Crystal  Symmetry  Case  Theory  Calculated energy band gap [eV]
HgF2  Pnma  +1% uniaxial strain along [100]  DD-r2SCANH  4.13